| Crystal | Space group | Functional | Remark | Excess enthalpy over a mechanical mixture of I4/mmm LaNi₂As₂ and I4/mmm LaPd₂As₂ [meV atom⁻¹] |
|---|---|---|---|---|
| As4 La2 Ni3 Pd1 | C222 | HISS+SOC | doubtful: the cell and its end members may not have kept one structure | 17.25 |